crystal, system, functional, remark, ¹⁷O quadrupole coupling C_Q (eQV_zz/h) [MHz]
a-InGaZnO4 at a low density of 5.24 g/cm³, "O atom (bonded to 1 In, 1 Ga and 1 Zn; 2.69 Å from the defect) at an O vacancy (charge 0; the missing O was bonded to 1 In, 1 Ga and 1 Zn; nearest metals In at 1.4 Å, Ga at 1.4 Å, Zn at 2.6 Å, Zn at 3.4 Å and Zn at 3.5 Å)", HSE06 on r²SCAN geometries, such values missed their lab check; a learned potential made the glass, 5.61